Calculated properties

A neutral Vac$_{In}$ center (site 2 of 2) in ordered Sc$_{0.5}$In$_{0.5}$N (#10) (24-atom cell, chemical potentials of the pure elements) was studied in MACE-MPA-0 (machine-learned potential), where its E$_{f}$ equals 2.37 eV.
A neutral Vac$_{Mg}$ center (site 1 of 3) in ZnMg$_{2}$O$_{3}$ (#47) (calculated in a cell of 48 atoms) was studied in DFT-PBEsol, where its mean outward NN displacement Δr around the defect equals 0.131 Å and its largest displacement magnitude among host-lattice atoms equals 0.139 Å.